Simulation summary

compound; space group; case; theory; remark; substitution energy [eV]
ordered Sn0.0625Ge0.75Si0.1875; #6; Al(Ge) (site 12 of 12), 1 of 24 replaced; PBEsol; -; 0.44
CuIn3As2Te2; #115; Hg(Cu), 1 of 4 replaced; PBEsol+D3(BJ); doubtful: it includes the strain energy of another functional's geometry; 0.22
V2TiMoO8; #35; F(O) (site 3 of 4), 1 of 16 replaced; PBEsol; -; -0.46
HgZn3Te4; Pmn21; Bi substituting for Te (site 1 of 3), 1 in 16; r2SCAN; -; 1.88
CdSn5Te6; C2/m; Bi substituting for Sn (site 1 of 3), 1 in 15; r2SCAN; doubtful; 0.37
tetragonal zircon bismuth vanadate; -; Br(O), 1 of 24 replaced; HSE06; -; 2.87
ZrTiTe3; #2; Br(Te) (4-fold site), 1 of 18 replaced; AM05; doubtful: it includes the strain energy of another functional's geometry; -0.21
Ta7VC8; #2; N(C) (site 4 of 4), 1 of 16 replaced; r2SCAN; -; -1.10